Calculated properties

[DFT-LDA] Ta2MoS4Se2 (P-6m2, hexagonal), biaxially strained by +3% in the (0001) plane: density of electronic states g(E) within roughly 0.2 eV on either side of the Fermi level = 0.607 states/eV per atom, strain energy = 25.32 meV/atom, ⟨σ∥⟩ (tension positive) = 6.779 GPa
[r2SCAN meta-GGA] Y3IrO (R-3c, rhombohedral): ρ_calc = 7.823 g/cm³, average nearest-neighbor distance ⟨dNN⟩ = 2.463 angstrom, lattice parameter a = 6.603 angstrom, c-axis length = 16.02 angstrom, mean distance between the yttrium site and the 2 closest atoms = 2.403 angstrom
[HSE06 hybrid DFT] K2In (P6/mmm): C13 = 2.32 GPa, C33 = 13.66 GPa, C44 = 2.16 GPa, νH = 0.306, aggregate compressional wave velocity VP = 2.298 km/s, isotropic aggregate VS = 1.215 km/s
[GGA-PBEsol] Mg2CdGeO4 (Cm, monoclinic): mean atomic volume = 12.6 Å3/atom
[r2SCAN meta-GGA] HfVPd10 (C2/m, monoclinic) (remark: doubtful): maximum spin magnetic moment on a single atom = 0.085 Bohr magnetons, spin polarization ratio near the Fermi energy = 24.11 %
[HISS] ErPdAs2 (P4/nmm, tetragonal) (remark: not the ground state): total magnetic moment per atom = 0.59 Bohr magnetons per atom
[MS1] In3Se2 (R-3m, rhombohedral): E_form = -0.34 eV/atom
[DFT-LDA] SrTaAsO6 (P312, trigonal): calculated lowest direct band-gap energy E_dir = 2.697 eV
[r2SCAN meta-GGA] Ca4CoNi3Ga8 (Cm, monoclinic), lattice fixed to that of Ba4CoNi3Ga8: density of electronic states g(E) within roughly 0.4 eV on either side of the Fermi level = 0.583 states/eV per atom
[SevenNet-l3i5 (machine-learned potential)] ScInPbCl6 (P312): E_form = -1.57 eV/atom
[DD-RSH-CAM] C20F18N4 (P-1, triclinic): calculated band gap Eg = 4.89 eV
[r2SCAN meta-GGA] W6PtCu (P4/mmm, tetragonal): calculated band gap Eg = 0.00 eV
[DD-r²SCANH] ZrTeFI (R3m, rhombohedral), R3m site ordering, fraction of unlike pairs = 40%: calculated band gap Eg = 1.64 eV
[GGA-PBEsol] Co4IrRhSi2 (P-4m2, tetragonal): calculated band gap Eg = 0.00 eV
[GGA-PBEsol] TiMnCo4Pb2 (P4/nmm): density of electronic states g(E) within roughly 0.4 eV on either side of the Fermi level = 0.531 states/eV per atom, spin polarization ratio near the Fermi energy = 19.72 %, maximum spin magnetic moment on a single atom = 3.374 Bohr magnetons
[PET-OMat-S+D3(BJ) (machine-learned potential)] ZrTeSe4 (C2/m, monoclinic), biaxially strained by +3% in the (100) plane: mean atomic volume = 26.7 Å3/atom
[MN15-L] LaFeSi (P4/nmm, tetragonal), biaxially strained by +3% in the (100) plane: density of electronic states g(E) within roughly 0.2 eV on either side of the Fermi level = 0.931 states/eV per atom
[GW (G0W0@HSE06)] barium lithium orthosilicate (I-42m, tetragonal), (100)-plane biaxial strain: +2%, cell clamped out of plane: photon energy at which the absorption coefficient reaches 10 μm⁻¹ = 8.426 eV, reflectance at 589 nm = 5.994 %, n(589 nm) = 1.648, optical constant k at λ = 589 nm = 0.000, n(193 nm) = 1.812, optical constant k at λ = 193 nm = 0.000
[SevenNet-0 (machine-learned potential)] TiNbPt14 (P-1, triclinic): mean atomic volume = 15.7 Å3/atom
[revTPSS] Ni3Au2Zn3 (P-4m2, tetragonal), -1.5% axial strain in the [001] direction: density of electronic states g(E) within roughly 0.2 eV on either side of the Fermi level = 0.360 states/eV per atom, strain energy = 1.362 meV/atom, σ_uniaxial (tensile > 0) = -1.531 GPa
[r2SCAN meta-GGA] Be4Hg3S6Se (R3m, rhombohedral): mean atomic volume = 19.4 Å3/atom
[PBEsol+D3(BJ)] RbAuTeSe2 (C2/c, monoclinic) (remark: doubtful: it includes the strain energy of another functional's geometry): E_form = -0.37 eV/atom
[DFT-LDA] MoIr (Pnma, orthorhombic), -3% axial strain in the [001] direction: density of electronic states g(E) within roughly 0.4 eV on either side of the Fermi level = 0.773 states/eV per atom
[vdW-DF-cx] NaNbTe2 (P-6m2, hexagonal): calculated band gap Eg = 0.37 eV